One impact of a neutral 15 eV Ar atom on rearranged amorphous Al2O3 with F (θ = 0°, impact point 0.1 Å from the uppermost Al atom, impact parameter 0.84 Å to an F at +1.3 Å and 0.10 Å to an Al at 0 Å relative to the top, Ts = 0 K, depth positive below the highest host atom, negative above) was studied in r2SCAN molecular dynamics (remark: one trajectory, not a mean; a learned potential made the glass), where its potential energy change ΔV at 53.5 fs along the trajectory equals 6.30 eV, its potential energy change ΔV at 85.4 fs along the trajectory equals 7.65 eV, its potential energy change ΔV at 121.3 fs along the trajectory equals 8.72 eV, its potential energy change ΔV at 151.6 fs along the trajectory equals 7.87 eV, its potential energy change ΔV at 183.2 fs along the trajectory equals 7.44 eV and its potential energy change ΔV at 225.2 fs along the trajectory equals 6.41 eV.